Formula, Space group, Theory, Volume [Å³ per atom]
orthorhombic Ni₂Cu₃Ga₈, No. 65, r²SCAN, 14.5
ScHf, P-6m2, r²SCAN, 23.2
orthorhombic TlRa₂Cu₂CmO₇, No. 25, r²SCAN, 15.4
monoclinic CaIrVO₆, No. 15, r²SCAN, 12.3
tetragonal La₂MnO₂Se₂, No. 115, r²SCAN, 21.3
hexagonal Ca₃Ag₃SbP₂, No. 189, r²SCAN, 21.5
SrCaMg2Ni, P4/mmm, r²SCAN, 27.8
Rb2Ce2MgS6, C2/m, r2SCAN+rVV10, 29.0
tetragonal La₂YAl, No. 123, r²SCAN, 29.8
tetragonal Sc₃PtAg₂, No. 123, r²SCAN, 19.1
tetragonal TaFeRu₂, No. 123, r²SCAN, 14.6
tetragonal Ca₂Pd₅InGe₂, No. 127, r²SCAN, 18.4
orthorhombic Y₂(CO₃)₂(C₂O₄)·2H₂O, No. 63, r2SCAN+rVV10, 12.5
tetragonal ordered Hf₀.₂Ti₀.₈Zn, No. 123, r²SCAN, 15.7
triclinic C₁₂H₁₃NO₆, No. 2, r2SCAN+rVV10, 8.8
Cu2FeF6, P21/c, r2SCAN+U, 12.3
tetragonal Rb₂CeS₂Cl₂, No. 139, r2SCAN+rVV10, 32.9
trigonal TiV₈W₃, No. 156, r²SCAN, 14.2
tetragonal CmSiO₄, No. 141, r²SCAN, 12.8
orthorhombic Y₆Co₂Ge, No. 71, r²SCAN, 24.6
CePa8, I4/mmm, r²SCAN, 25.2
tetragonal MgInCrO₄, No. 91, r2SCAN+U, 11.5
monoclinic GaSn₅Te₆, No. 12, r2SCAN+rVV10, 30.5
orthorhombic LaYCo₁₀, No. 47, r²SCAN, 14.3